Calculated properties

| Formula | Space group | Case | Method | Remark | Result |
|---|---|---|---|---|---|
| TaRuSi | Ima2, no. 46 | r2SCAN structure, axes c < a < b | DFT (PBEsol) | - | average Fermi velocity 2.11 ×10⁵ m/s |
| SiI3CH3* dissociation to CH3* + SiI3* on Si-terminated MoSi2(112) (tetragonal phase) | - | - | r2SCAN+rVV10//rev-vdW-DF2 | not checked against measurements | reaction energy relative to isolated adsorbed species, without coadsorbate interactions -1.34 eV |